PBE+D3(BJ) predicts that Nb₃SeS₅ (space group Cm, no. 8) has a density of 5.053 g/cm³, a mean distance to the nearest neighbour of 2.476 Å, a lattice constant a of 5.750 Å, a lattice constant b of 9.956 Å, a lattice constant c of 6.241 Å and a β of the conventional cell of 107.7 °.

LDA predicts that a sheet of 4H-CdI2 (space group P63mc) (3 layers) has an ionization potential of 6.37 eV.